DFT results

MoCrRh2 (I4/mmm) was studied in r²SCAN, where its largest spin moment within a sphere equals 2.52 μB.